Computed values

r2SCAN+D3(BJ) gives monoclinic Ag₂SbInTe₄ (C2, monoclinic) (cell parameters taken from Ag₂SbGaTe₄) a calculated E_gap of 0.62 eV. r2SCAN gives monoclinic Gd₂Mn₂O₇ (C2/m, monoclinic) (-1.2% uniaxial strain parallel to [100]) a calculated E_gap of 0.00 eV. HISS+SOC gives orthorhombic Y₄Pt₃Ga (Pmm2, orthorhombic) (ε_biax = +2% in the (001) plane, all other strains zero) a calculated E_gap of 0.00 eV. PBEsol+DMFT predicts that tetragonal HfNbO₄ (P4̄2₁m, tetragonal) has a calculated E_gap of 0.00 eV. HSE06 gives orthorhombic Ca₂LaIr (Cmcm, orthorhombic) a calculated E_gap of 0.00 eV. PBEsol gives cubic Ti₃Pb (Pm3̄m, cubic) a calculated E_gap of 0.00 eV. PBEsol+D3(BJ) gives triclinic H₃S₂ (P1, triclinic) a calculated E_gap of 3.24 eV. B3PW91 predicts that triclinic C₁₈H₁₈Cl₂N₂O₂ (P1̄, triclinic) (biaxial ε∥ = -2%, (010) plane) has a calculated E_gap of 4.26 eV. N12 predicts that hexagonal GeC (P6₃/mmc, hexagonal) has a calculated E_gap of 0.58 eV. HSE06 predicts that Cd4HgO5 (I4/m) has a calculated E_gap of 0.00 eV. HSE06 gives rhombohedral La₂Co₂Ga (R3̄m, rhombohedral) a calculated E_gap of 0.00 eV. TPSS predicts that MoIr2 (P6/mmm) has a calculated E_gap of 0.00 eV. HSE06 gives Rh4NiPt5 (P3m1) a calculated E_gap of 0.00 eV. HSE06 gives tetragonal SnCl₂F (I4/mmm, tetragonal) (at 4 GPa) a calculated E_gap of 1.68 eV. PBEsol+SOC gives tetragonal SrMnAs (P4/nmm, tetragonal) (at 4.5 GPa) a calculated E_gap of 0.00 eV. HSE06 gives monoclinic Rb₂PdSSe (Cm, monoclinic) a calculated E_gap of 2.09 eV. HSE06 gives LiSeAsS (Cm) a calculated E_gap of 0.95 eV. WC gives monoclinic CoNi₄Cu₃ (P2/m, monoclinic) (biaxial ε∥ = +1%, (001) plane) a calculated E_gap of 0.00 eV. HSE06 predicts that monoclinic AgInTeSe (Cc, monoclinic) (ordered P1 structure with 67% unlike-atom pairs) has a calculated E_gap of 0.96 eV. HSE06 predicts that rhombohedral HgZn₃S₃Te (R3m, rhombohedral) (biaxial ε∥ = -1.6%, (0001) plane) has a calculated E_gap of 0.00 eV. BLYP predicts that hexagonal CuCN (P6mm, hexagonal) (biaxial ε∥ = +2.4%, (112̄0) plane) (remark: doubtful: it relaxed to a cell whose proportions differ from the given one's by over 8%) has a calculated E_gap of 2.05 eV. MS-B86bl predicts that tetragonal Rb₃NiO₂ (P4₂/mnm, tetragonal) (NSP calculation) has a calculated E_gap of 0.00 eV. M05-2X gives tetragonal In₂CaF₄ (I4/mmm, tetragonal) a calculated E_gap of 3.59 eV. rVV10 predicts that monoclinic C₃H₉ClSi (P2₁/m, monoclinic) (at 4 GPa) has a calculated E_gap of 5.93 eV. GW (G0W0@PBE) gives β-SiC (biaxial ε∥ = -1%, (111) plane) a calculated E_gap of 2.17 eV. In experiments on unstrained SiC (β (cubic, diamond-type), F-43m), the band gap is 2.2 eV. WC gives monoclinic AuSn₄InSb₄ (P2, monoclinic) (at 1.5 GPa) a calculated E_gap of 0.00 eV. HSE06+D3(BJ) gives tetragonal CaBi₄O₆Br₂ (I4/mmm, tetragonal) (remark: doubtful) a calculated E_gap of 0.60 eV. r2SCAN predicts that monoclinic HfZrO₄ (Pm, monoclinic) has a calculated E_gap of 4.16 eV. LDA gives thiourea phase I (CH₄N₂S) (at 1 GPa) a calculated E_gap of 3.12 eV. HSE06 predicts that hexagonal HfMnC (P6̄2m, hexagonal) has a calculated E_gap of 0.00 eV. r2SCAN predicts that rhombohedral B₅AlN₄P₂ (R3, rhombohedral) has a calculated E_gap of 2.71 eV. HSE06 predicts that Hg3MgS4 (Amm2) has a calculated E_gap of 1.16 eV.